Calculated properties

* aqueous [Ni(C3H6NO3)(H2O)4]⁺, octahedral, triplet, ligand bound by 1 amine N and 1 carboxyl O, protonated at alcohol O; ligand, in any protonation state: L-serinate: B3LYP-D4/C-PCM with 12 explicit outer waters mean bond length from Ni to the ligand's carboxyl O 2.037 Å, mean bond length from Ni to the ligand's amine N 2.089 Å, mean bond length from Ni to water 2.123 Å, number of hydrogen bonds donated to the outer waters 8, number of hydrogen bonds accepted from the outer waters 7